[DD-RSH-CAM] KSr2BiO5 (space group Immm, #71): calculated E_gap = 4.6 eV
[HSE06] HfPt6Cu (space group P4/mmm, #123), neutral Pt(Cu) center, 32-atom cell, chemical potentials of the pure elements (remark: doubtful: it includes the strain energy of another functional's geometry): ΔE_f = 0.6 eV
[MACE-MPA-0 (machine-learned potential)] Ni7GaP2 (space group I4/mmm, #139): modulus of rigidity (Hill average) = 72.40 GPa, Young's modulus (Voigt–Reuss–Hill average) = 191.9 GPa, elastic stiffness constant C11 = 258.8 GPa, elastic stiffness constant C12 = 127.9 GPa, elastic stiffness constant C13 = 156.4 GPa, elastic stiffness constant C33 = 249.3 GPa
[r2SCAN] copper niobate (space group P-1, #2) (remark: not the ground state): E_f = -2.4 eV/atom